First-principles data

crystal, space group, system, theory, net spin moment [μB/atom]
Ni3ZnN, Pm-3m, on the lattice of Ni3ZnC, rSCAN, 0.00